| crystal | symmetry | theory | result |
|---|---|---|---|
| tetragonal Na2CdSnO4 | I-4, #82 | DFT-PBEsol | E_form -1.47 eV/atom |
| orthorhombic ZnSb2 | Immm, #71 | DFT (LDA) | D(E) averaged from about 0.2 eV below to about 0.2 eV above EF 0.534 states/eV per atom |